Computed values

HfZrO4 (Pc), Ti on Hf's site, polar orthorhombic phase, Hf and Zr in alternate (001) planes, charge 0; DFT (r2SCAN) (remark: such values missed their lab check); O 1s XPS binding energy shift from the pristine host (initial-state approximation, one atom 1.9 Å away from the defect center) 0.38 eV; O 1s binding energy shift from the defect-free crystal in the initial-state approximation, for one atom 2.0 Å from the defect centre (lower value of 2 site types at this distance) 0.12 eV; O 1s BE shift vs. defect-free bulk in the initial-state approximation (single atom 2.0 Å from the defect centre, higher-valued of 2 environments at this distance) 0.20 eV; mean initial-state O 1s binding energy shift of 2 atoms at 2.1 Å from the defect centre, relative to the pristine crystal 0.03 eV; O 1s XPS binding energy shift from the pristine host (initial-state approximation, one atom 2.2 Å away from the defect center) -0.06 eV; O 1s XPS binding energy shift from the pristine host (initial-state approximation, one atom 2.4 Å away from the defect center) -0.22 eV
monoclinic hafnium dioxide, Rh dopant on a Hf site, charge -3; DFT (r2SCAN) (remark: such values missed their lab check); O 1s binding energy shift from the defect-free crystal in the initial-state approximation, for one atom 2.0 Å from the defect centre (lower value of 2 site types at this distance) -0.63 eV; O 1s BE shift vs. defect-free bulk in the initial-state approximation (single atom 2.0 Å from the defect centre, higher-valued of 2 environments at this distance) -0.57 eV; O 1s binding energy shift from the defect-free crystal in the initial-state approximation, for one atom 2.1 Å from the defect centre (lower value of 2 site types at this distance) -0.64 eV; O 1s BE shift vs. defect-free bulk in the initial-state approximation (single atom 2.1 Å from the defect centre, higher-valued of 2 environments at this distance) -0.42 eV; initial-state O 1s core-level shift (CLS, binding-energy scale) from the perfect lattice for one atom in the shell 3.1 Å from the defect center, ranked 3rd of the shell's 3 site classes by decreasing value -1.21 eV; O 1s BE(defective) − BE(pristine), initial state only, single atom, 2nd highest value of 3 kinds of site at 3.1 Å from the defect centre -1.13 eV
alpha-quartz SiO2 (P3221), F on O's site next to interstitial F, charge 0; DFT (r2SCAN) (remark: such values missed their lab check); O 1s XPS binding energy shift from the pristine host (initial-state approximation, one atom 1.4 Å away from the defect center) 0.00 eV; O 1s XPS binding energy shift from the pristine host (initial-state approximation, one atom 1.6 Å away from the defect center) 0.15 eV; O 1s XPS binding energy shift from the pristine host (initial-state approximation, one atom 1.7 Å away from the defect center) 0.06 eV; O 1s XPS binding energy shift from the pristine host (initial-state approximation, one atom 3.4 Å away from the defect center) 0.19 eV; O 1s XPS binding energy shift from the pristine host (initial-state approximation, one atom 3.5 Å away from the defect center) -0.01 eV; O 1s binding energy shift from the defect-free crystal in the initial-state approximation, for one atom 3.7 Å from the defect centre (lower value of 2 site types at this distance) -0.23 eV
monoclinic zirconium oxide, Ga–vacancy defect pair (Ga_Zr–V_O), charge +1, on the O site with 3 Zr at 2.05 to 2.16 Å; DFT (r2SCAN) (remark: such values missed their lab check); O 1s BE shift vs. defect-free bulk in the initial-state approximation (single atom 3.1 Å from the defect centre, higher-valued of 2 environments at this distance) 0.24 eV; O 1s XPS binding energy shift from the pristine host (initial-state approximation, one atom 3.2 Å away from the defect center) 0.20 eV; O 1s binding energy shift from the defect-free crystal in the initial-state approximation, for one atom 3.6 Å from the defect centre (lower value of 2 site types at this distance) 0.33 eV; O 1s BE shift vs. defect-free bulk in the initial-state approximation (single atom 3.6 Å from the defect centre, higher-valued of 2 environments at this distance) 0.42 eV; O 1s XPS binding energy shift from the pristine host (initial-state approximation, one atom 3.8 Å away from the defect center) 0.16 eV; O 1s XPS binding energy shift from the pristine host (initial-state approximation, one atom 3.9 Å away from the defect center) 0.25 eV
sapphire (aluminium oxide), Ru at an interstitial site, charge -2; DFT (r2SCAN) (remark: such values missed their lab check); O 1s binding energy shift from the defect-free crystal in the initial-state approximation, for one atom 3.0 Å from the defect centre (lower value of 2 site types at this distance) -1.43 eV; O 1s BE shift vs. defect-free bulk in the initial-state approximation (single atom 3.0 Å from the defect centre, higher-valued of 2 environments at this distance) -1.36 eV; initial-state O 1s core-level shift (CLS, binding-energy scale) from the perfect lattice for one atom in the shell 3.1 Å from the defect center, ranked 3rd of the shell's 3 site classes by decreasing value -1.68 eV; O 1s BE(defective) − BE(pristine), initial state only, single atom, 2nd highest value of 3 kinds of site at 3.1 Å from the defect centre -0.86 eV; initial-state O 1s BE shift vs. pristine bulk (one atom at 3.1 Å from the defect center, highest-valued of 3 distinct environments there) -0.69 eV
monoclinic indium gallium zinc oxide (P2/m, no. 10), Se dopant on an O site, Ga and Zn ordered in rows, charge +4, on the O site with 1 Ga at 1.94 Å and 3 In at 2.21 to 2.23 Å; DFT (r2SCAN) (remark: such values missed their lab check); O 1s XPS binding energy shift from the pristine host (initial-state approximation, one atom 2.1 Å away from the defect center) 3.11 eV; O 1s binding energy shift from the defect-free crystal in the initial-state approximation, for one atom 2.5 Å from the defect centre (lower value of 2 site types at this distance) 1.81 eV; O 1s BE shift vs. defect-free bulk in the initial-state approximation (single atom 2.5 Å from the defect centre, higher-valued of 2 environments at this distance) 2.90 eV; O 1s XPS binding energy shift from the pristine host (initial-state approximation, one atom 2.8 Å away from the defect center) 1.36 eV; initial-state O 1s core-level shift (CLS, binding-energy scale) from the perfect lattice for one atom in the shell 3.1 Å from the defect center, ranked 3rd of the shell's 3 site classes by decreasing value 0.92 eV; O 1s BE(defective) − BE(pristine), initial state only, single atom, 2nd highest value of 3 kinds of site at 3.1 Å from the defect centre 1.07 eV
zircon-type hafnium orthosilicate, Zn dopant on a Hf site, charge -2; DFT (r2SCAN) (remark: such values missed their lab check); mean initial-state O 1s binding energy shift of 4 atoms at 2.1 Å from the defect centre, relative to the pristine crystal -1.16 eV; mean initial-state O 1s binding energy shift of 4 atoms at 2.4 Å from the defect centre, relative to the pristine crystal -1.29 eV
cubic indium sesquioxide, Te dopant on an O site, charge 0; DFT (r2SCAN) (remark: such values missed their lab check); O 1s XPS binding energy shift from the pristine host (initial-state approximation, one atom 2.7 Å away from the defect center) -0.40 eV; O 1s XPS binding energy shift from the pristine host (initial-state approximation, one atom 3.0 Å away from the defect center) -0.06 eV; O 1s XPS binding energy shift from the pristine host (initial-state approximation, one atom 3.1 Å away from the defect center) -0.08 eV; O 1s binding energy shift from the defect-free crystal in the initial-state approximation, for one atom 3.2 Å from the defect centre (lower value of 2 site types at this distance) -0.19 eV; initial-state ΔEB(O 1s) w.r.t. perfect crystal (avg. of 2 atoms at r = 3.2 Å from defect center, higher-valued of 2 site types at this r) -0.11 eV; O 1s XPS binding energy shift from the pristine host (initial-state approximation, one atom 3.3 Å away from the defect center) 0.05 eV
monoclinic gallia, C–vacancy defect pair (C_O–V_O), charge +2, on the O site with 4 Ga at 1.87 to 2.08 Å and the O site with 3 Ga at 1.84 to 1.94 Å; DFT (r2SCAN) (remark: such values missed their lab check); O 1s XPS binding energy shift from the pristine host (initial-state approximation, one atom 1.8 Å away from the defect center) 2.77 eV; O 1s XPS binding energy shift from the pristine host (initial-state approximation, one atom 2.5 Å away from the defect center) 0.81 eV; O 1s XPS binding energy shift from the pristine host (initial-state approximation, one atom 2.7 Å away from the defect center) 0.29 eV; O 1s XPS binding energy shift from the pristine host (initial-state approximation, one atom 2.9 Å away from the defect center) 1.02 eV; O 1s binding energy shift from the defect-free crystal in the initial-state approximation, for one atom 3.4 Å from the defect centre (lower value of 2 site types at this distance) 0.54 eV; O 1s BE shift vs. defect-free bulk in the initial-state approximation (single atom 3.4 Å from the defect centre, higher-valued of 2 environments at this distance) 0.79 eV
cubic yttrium(III) oxide, Hf dopant on an Y site, charge +1, on the Y site with 6 O at 2.25 to 2.33 Å; DFT (r2SCAN) (remark: such values missed their lab check); mean initial-state O 1s binding energy shift of 4 atoms at 2.1 Å from the defect centre, relative to the pristine crystal 0.62 eV; mean initial-state O 1s binding energy shift of 2 atoms at 2.2 Å from the defect centre, relative to the pristine crystal 0.53 eV; mean initial-state O 1s binding energy shift of 2 atoms at 4.0 Å from the defect centre, relative to the pristine crystal 0.25 eV